Within r²SCAN ΔSCF on r²SCAN+rVV10 geometries, an O atom (in a molecule with no bond to the surface; bonded to C and Si) of intact adsorbed SiPh(OMe)3 on amorphous SiO2 with 4.1 OH per nm² (coverage 0.69 per nm²) (remark: its lab check passed, but had no case like this; one small patch, and a learned potential made the glass; the surface is metastable, as it has a lower form) is found to have a core-level O 1s binding energy (from the vacuum level of the adsorbate-free surface, calibrated to one measured line) of 538.00 eV, a core-level O 1s binding-energy shift (relative to the substrate's own line) of -0.21 eV, an initial-state part of the O 1s shift (relative to the substrate's own line) of -0.34 eV and a final-state (screening) part of the O 1s shift (relative to the substrate's own line) of 0.13 eV.